DFT results

crystal & symmetry & case & functional & remark & result & measured \\
\hline
intermetallic TiRuNiAl & P4mm, no. 99 & - & PBE & - & density of states within about 0.2 eV of the Fermi level 0.368 states/eV per atom; mean Fermi velocity 3.728 10⁵ m/s & - \\
W2SeTe3 & P3m1 & Bi substituting for Te (site 3 of 3), 1 in 12 & PET-OMat-S (machine-learned potential) & doubtful: it includes the strain energy of another functional's geometry & substitution energy 1.26 eV & - \\
Cu3Sn & - & (0001) film, about 8 Å thick & PBEsol & - & work function 4.54 eV & - \\
InGaTe2 & R-3m & neutral Ga vacancy, 28-atom cell & LDA & - & mean outward shift of the defect site's first shell of neighbours -0.029 Å; largest shift of a host atom 0.104 Å & - \\
Ni3SO6 & R3, no. 146 & - & PBE & - & lattice constant a 4.919 Å; lattice constant c 13.65 Å & - \\
zinc-blende ZnSe & F-43m & (110) surface, 12.2 Å film & PET-OMat-S (machine-learned potential) & - & surface energy 0.31 J/m² & surface energy 0.6 J/m² ((110) face, fracture energy, fracture experiments) \\
GeSiCSn(11-20) slab & P3m1, no. 156 & 7.4 Å film & r2SCAN & - & ionization potential 4.73 eV & - \\
intermetallic CoFe & Cmmm, no. 65 & - & PBEsol & - & net magnetic moment 2.19 μB per atom & CoFe (Pm-3m): saturation moment per atom 2.42 μB (ordered alloy) \\
double perovskite Ba2YTaO6(110) slab & Fm-3m, no. 225 & 6.0 Å film & PBE & - & surface energy 1.19 J/m² & - \\
platinum oxide (PtO2) & P63mc, no. 186 & two-dimensional crystal, 5 layers & PBE0@PBE & doubtful & electron affinity 4.85 eV & - \\
niobium telluride (Nb5Te4) & I4/m, no. 87 & (001) face, 5.5 Å film & LDA & doubtful: it includes the strain energy of another functional's geometry & surface energy 1.34 J/m² & - \\
Zr3Cu2Pd2Si2 & Amm2 & - & PBE & doubtful: it includes the strain energy of another functional's geometry & formation energy -0.71 eV per atom & - \\
PdSeS & P213, no. 198 & - & SevenNet-0 (machine-learned potential) & - & bulk modulus 80 GPa & - \\
indium selenide (InSe) & Pnnm, no. 58 & (010) face, 11.1 Å film & PET-MAD-S 1.6 (machine-learned potential) & - & surface energy 0.77 J/m² & - \\
ordered Mg0.75Zn0.25O(11-20) slab & R-3m, no. 166 & 6.0 Å film & r2SCAN & - & theoretical smallest direct gap 2.018 eV & - \\
Ni4P2SbAsS4 & P1, no. 1 & - & revTPSS & - & theoretical band gap 0.00 eV & - \\